r2SCAN ΔSCF run on amorphous GaZnO_x (Ga/Zn = 1/1), Zn atom (neighbours O at 1.91, 1.94, 1.98 and 2.14 Å; nearest metal Ga at 2.76 Å; 2.2 Å from the defect) at interstitial H (charge +1; as a hydroxyl; nearest metals Zn at 2.2 Å, Zn at 2.5 Å, Ga at 2.7 Å, Zn at 2.7 Å and Ga at 2.8 Å) (remark: not checked against measurements; a learned potential made the glass; includes a lasting rearrangement of the glass; without the cell's charged background, about 0.2 eV higher per unit of positive charge) finished: Zn 2p XPS binding energy shift vs. the mean over Zn atoms in the defect-free film = 0.25 eV
HSE06 ΔSCF on r2SCAN geometries run on amorphous InGaZnO4 (cooled at 3 K/ps), Zn atom (neighbours O at 1.93, 2.02, 2.04 and 2.25 Å; H at 1.82 Å; nearest metal In at 2.80 Å; 1.82 Å from the defect) at an O vacancy with one H 2.2 Å away (charge -1; as H on metal; the missing O was bonded to 1 In, 1 Ga and 2 Zn; the metals nearest to the vacant site are Ga at 1.7 Å, Zn at 1.8 Å, Zn at 2.3 Å, In at 2.4 Å and Zn at 2.9 Å) (remark: not checked against measurements; a learned potential made the glass; metals trap two of the electrons, and in HSE06 such forms are almost never as stable as charge +1; without the cell's charged background, about 0.2 eV higher per unit of positive charge) finished: Zn 2p XPS binding energy shift vs. the mean over Zn atoms in the defect-free film = -0.08 eV
r2SCAN ΔSCF run on amorphous GaZnO_x (Ga/Zn = 1/2), Zn atom (neighbours O at 1.83, 1.88 and 1.94 Å; nearest metal Zn at 2.87 Å), quenched sample no. 4, free of defects (remark: not checked against measurements; a learned potential made the glass) finished: Zn 2p XPS binding energy shift vs. the mean over Zn atoms in the defect-free film = 0.34 eV
HSE06 ΔSCF on r2SCAN geometries run on amorphous In-Ga-Zn-O (In:Ga:Zn = 1:3:6), Zn atom (neighbours O at 1.88, 1.90, 1.92 and 2.21 Å; nearest metal Zn at 2.94 Å; 2.33 Å from the defect) at interstitial H (charge +1; as a hydroxyl; nearest metals Zn at 2.3 Å, Ga at 2.5 Å, Ga at 2.6 Å, Zn at 2.7 Å and Ga at 3.1 Å) (remark: not checked against measurements; a learned potential made the glass; without the cell's charged background, about 0.2 eV higher per unit of positive charge) finished: Zn 2p XPS binding energy shift vs. the mean over Zn atoms in the defect-free film = 0.18 eV
LAK ΔSCF on r2SCAN geometries run on amorphous InZnO_x (In/Zn = 1/5), Zn atom (neighbours O at 1.81, 1.90 and 1.94 Å; nearest metal Zn at 2.70 Å; 2.26 Å from the defect) at interstitial H (charge +1; as a hydroxyl; nearest metals Zn at 2.3 Å, Zn at 2.4 Å, Zn at 2.6 Å, Zn at 2.7 Å and Zn at 2.8 Å) (remark: not checked against measurements; a learned potential made the glass; includes a lasting rearrangement of the glass; without the cell's charged background, about 0.2 eV higher per unit of positive charge) finished: Zn 2p XPS binding energy shift vs. the mean over Zn atoms in the defect-free film = 0.39 eV
LAK ΔSCF on r2SCAN geometries run on amorphous In-Ga-Zn-O (In:Ga:Zn = 2:1:2), Zn atom (neighbours O at 1.96, 1.98, 2.09, 2.13 and 2.17 Å; nearest metal In at 2.85 Å), quenched sample no. 7, free of defects (remark: not checked against measurements; a learned potential made the glass) finished: Zn 2p XPS binding energy shift vs. the mean over Zn atoms in the defect-free film = -0.35 eV
HSE06 ΔSCF on r2SCAN geometries run on beta-gallia, Al_Ga–Zn_Ga, charge -1, on the Ga site with 6 O at 1.94 to 2.07 Å, atom: Zn with 6 O at 1.99 to 2.23 Å, part of the defect (remark: such values missed their lab check, which had only other elements) finished: ΔE_B(Zn 2p) relative to Zn_Ga (q = -1) = 0.05 eV
r2SCAN ΔSCF run on amorphous In-Ga-Zn-O (In:Ga:Zn = 5:1:3), Zn atom (neighbours O at 2.03, 2.06, 2.08 and 2.13 Å; H at 1.68 Å; nearest metal In at 2.88 Å; 1.68 Å from the defect) at interstitial H (charge -1; as H on metal; nearest metals Zn at 1.7 Å, In at 1.9 Å, In at 2.7 Å, In at 3.3 Å and Ga at 3.3 Å) (remark: not checked against measurements; a learned potential made the glass; usually not the lowest form at this charge; without the cell's charged background, about 0.2 eV higher per unit of positive charge) finished: Zn 2p XPS binding energy shift vs. the mean over Zn atoms in the defect-free film = -0.04 eV